Calculated properties

Sc-Pd-Bi compound Sc$_{2}$Pd$_{9}$Bi (P4/mmm) by r2SCAN => reflectivity at 450 nm 65 %, reflectivity at 550 nm 58 %, reflectivity at 633 nm 55 %, reflectivity at 650 nm 55 %
melilite-type La$_{2}$Be$_{2}$GeO$_{7}$ by r2SCAN + spin-orbit coupling => spin splitting of the valence band 0.00 meV, spin-splitting energy ΔE (CB) 0.00 meV
Y-Rh-Sn compound Y$_{6}$Rh$_{2}$Sn (Immm) by r2SCAN => density of states at the Fermi energy 0.66 per eV per atom
Y$_{3}$Fe$_{2}$Ga$_{3}$O$_{12}$ garnet by HSE06 => theoretical E$_{gap}$ 4.06 eV
La-Ir-Pd-Ga compound La$_{2}$IrPd$_{3}$Ga$_{4}$ (P$\bar{4}$m2) by r2SCAN => modulus of elasticity in shear 27.7 GPa, elastic modulus (E) 76.9 GPa, ν 0.39, mass density 9.17 g cm⁻³, modulus of hydrostatic compression 115 GPa, universal anisotropy index (5G_V/G$_{R}$ + K$_{V}$/K$_{R}$ − 6) 0.82
La-Sc compound La$_{2}$Sc (P$\bar{6}$2m) by r2SCAN => La 5d contribution to N(E$_{F}$) in states per eV per La atom 1.06, La 4f contribution to N(E$_{F}$) in states per eV per La atom 0.16, Sc 3d contribution to N(E$_{F}$) in states per eV per Sc atom 1.43
MgCoSi$_{2}$O$_{6}$ (C2/c) by r2SCAN+U => average spin moment per Co atom including induced moments 3 μ_B
YRh2GaSi (P4/nmm) by r2SCAN => B$_{0}$ 156 GPa
UCu₂Cs₂Se₄ (C2/m) by r2SCAN+rVV10 => formation energy per atom -1.19 eV per atom
Ti-Ni-Sn compound TiNi$_{12}$Sn$_{3}$ (P4/mmm) by r2SCAN => number of electrons in occupied 3d states per Ti atom 2.9, normalized first moment of the occupied Ti 3d projected density of states about E$_{F}$ -2.63 eV, number of electrons in occupied 3d states per Ni atom 8.9, normalized first moment of the occupied Ni 3d projected density of states about E$_{F}$ -1.83 eV, number of electrons in occupied 5s states per Sn atom 1.5, normalized first moment of the occupied Sn 5s projected density of states about E$_{F}$ -8.57 eV
zinc indium ruthenium oxide Zn$_{2}$InRuO$_{6}$ (C2/c) by r2SCAN => 44 component of the elastic stiffness tensor in Voigt notation 76.8 GPa, 55 component of the elastic stiffness tensor in Voigt notation 46.0 GPa, 66 component of the elastic stiffness tensor in Voigt notation 30.0 GPa, 15 component of the elastic stiffness tensor in Voigt notation -3.3 GPa, 25 component of the elastic stiffness tensor in Voigt notation 10.2 GPa, 35 component of the elastic stiffness tensor in Voigt notation -15.6 GPa
Ce2MgN2Se2 (C2/m) by HSE06 => theoretical minimum vertical gap between the valence and conduction bands 1.66 eV, theoretical E$_{g}$ (with SOC) 1.57 eV